Calculated properties

Compound & System & Method & Remark & Cu 2p3/2 BE (vs. EF, one-point calibration to experiment) [eV] & Cu 2p3/2 core-level shift with respect to the substrate line [eV] & Cu 2p3/2 CLS in the initial-state approximation, relative to the substrate peak [eV] & Screening component of the substrate-referenced copper 2p3/2 binding-energy shift [eV] \\
\hline
clean (111) surface of copper & surface Cu atom (bonded to 9 Cu, and to N of the adsorbate; 0.2 Å above the adsorbate-free surface's top heavy atom; one of 2 alike) beside the adsorbed product of the step Ta(NMe2)5 → Ta(NMe2)4* + NMe2*, 1.14 nm⁻² coverage & r2SCAN ΔSCF on r2SCAN+rVV10 geometries & its lab check passed, but had no case like this; the product may have lower forms & 932.43 & -0.37 & -0.25 & -0.12 \\